- InGa₃Al₂P₆ (Pm): GFN1-xTB (tight binding) compression modulus 71 GPa
- YLuAl₄C₄ (P4/m): PET-MAD-S 1.6 (machine-learned potential) (remark: without LO-TO splitting) ω_max(Γ) 1066 cm⁻¹
- Li3Ni3AgO8 (R-3m), +3% biaxial strain in the (0001) plane: PBEsol net magnetization 0.21 μB per atom
- SnGeSeTe (P4mm): PBE (remark: doubtful: the gap is so narrow that the bands may be inverted) reciprocal of the direction-averaged inverse hole effective mass 0.112 m0
- NaSc2CuO4 (C2/m): SevenNet-0 (machine-learned potential) compression modulus 76 GPa
- VWN₂ (R3̄m), under 20 GPa pressure: PET-OMAD-S (machine-learned potential) (remark: doubtful: it relaxed to a cell whose proportions differ from the given one's by over 8%) volume 8.8 Å³/atom
- KSe₃Cl (R3m): rSCAN theoretical Eg 0.89 eV
- Mg₂ZrTiO₆ (I4mm): LDA (remark: doubtful: it includes the strain energy of another functional's geometry) E_form -2.99 eV/atom
- PbMg2SSe2 (P-3m1): HSE06 theoretical minimum vertical band gap 2.200 eV
- SrCaAsI (Pmm2): LAK theoretical minimum vertical band gap 1.482 eV
- elemental bismuth (Fm3̄m): PBE DOS within ~0.2 eV of EF 0.717 states/eV per atom, average vF 12.72 10⁵ m/s
- InGa₃N₄ (Pm): PBEsol electron band mass 0.12 m0
- In₂AlN₃ (P3m1): PBE E_form -0.42 eV/atom
- PtNiGe (Pm), -0.8% equibiaxial strain in (010): PBE lattice constant a 6.445 angstrom, b 3.682 angstrom, unit-cell edge length c 7.283 angstrom, volumetric mass density 12.55 g/cm^3, average nearest-neighbour interatomic distance 2.393 angstrom, shortest Ge–X distance (X in the first shell) 2.288 angstrom
- Cu2GaAlTe4 (I-4), -0.5% biaxial strain in the (001) plane: PBEsol volume 26.7 Å³/atom
- PIN (P4/mmm): MACE-MPA-0 (machine-learned potential) volume 14.4 Å³/atom
- Na₂TaNbO₆ (R3): PBE (remark: doubtful) reciprocal of the direction-averaged inverse hole effective mass 3.382 m0
- zinc(II) oxide, under 2 GPa pressure: PBEsol volume strain εV -1.309 %
- CrTiNbN₃ (P3̄m1), ordering with P3̄m1 symmetry, 33% of pairs unlike: MS2 (remark: doubtful: it includes the strain energy of another functional's geometry) E_form -1.15 eV/atom
- Ag₆TiV₂F₁₈ (P1): PBE+U theoretical Eg sampled on the k-grid (possibly larger than the full-zone gap, set to 0 when less than 0.1 eV) 1.36 eV
- AgCu₂Al (F4̄3m): PBEsol (remark: without LO-TO splitting) ω_max(Γ) 263 cm⁻¹
- Y3Ru (Pnma), -3% biaxial strain in the (001) plane: PBEsol largest Y–ligand distance in the first coordination shell 2.951 angstrom, perpendicular strain ε⊥ along the (001) normal 2.964 %
- W₂Se₃Te (P3m1), ordering with P3m1 symmetry, 15% of pairs unlike: PET-MAD-S 1.6 (machine-learned potential) (remark: doubtful: it includes the strain energy of another functional's geometry) configurational energy relative to the ordered P3m1 structure containing 6% unlike pairs -0.067 meV per atom
- WMoTe₄ (Pmmn), uniaxial strain ε = +1.5% along [001]: rVV10 (remark: doubtful) electron band mass 0.60 m0